Computed values

Crystal; Space group; System; Functional; Result
BeTiIrAl; F4̄3m; -; N12; computed smallest direct gap 1.091 eV
C₁₂H₁₂N₂Te₂; P1̄; +3% uniaxial strain along [001]; r2SCAN+D3(BJ); computed smallest direct gap 1.566 eV
C₁₄H₄S₁₂; P1̄; +1.2% biaxial strain in the (010) plane; HSE06+D3(BJ); "computed smallest direct gap 2.025 eV; hole mass (harmonic mean over directions) 1.460 m_e"
SnMgSe₂; Pmc2₁; on the lattice of PbMgSe2; HSE06; "computed smallest direct gap 2.253 eV; hole mass (harmonic mean over directions) 0.661 m_e"
Bi₂Y₂Te₃S₃; Pm; -; sX-LDA; computed smallest direct gap 0.958 eV
palmierite-type Ba₃Nb₂O₈; -; at 1.5 GPa; HSE06; computed smallest direct gap 6.330 eV
Cs₂SeS₂; Cmc2₁; -3% uniaxial strain along [001], other dimensions held; HSE06; "computed smallest direct gap 2.243 eV; hole mass (harmonic mean over directions) 3.661 m_e"
Rn; Fm-3m; -; PBE0-1/3; computed smallest direct gap 7.354 eV